Simulation summary

According to DFT (PBE), Mg14SiBi (space group #38) (biaxially strained by +0.75% in the (001) plane) has a maximum distance from Mg to its first-shell neighbors of 3.379 Å and a strain component in the direction normal to (001) of -0.545 %.
According to DFT (PBE), a two-dimensional structure of NbTaS2Se2 (+2% uniaxial strain along the shortest lattice vector, other dimensions fixed) has a work function of 4.98 eV.
According to DFT (r2SCAN), Al2GaScN4 (space group #6) (biaxially strained by +4.5% in the (010) plane) has an electron band mass of 0.31 m_e.
At the PBE+D3(BJ) level, Hg6SeSTe4 (space group C222) shows a formation energy from the elements of -0.18 eV atom⁻¹.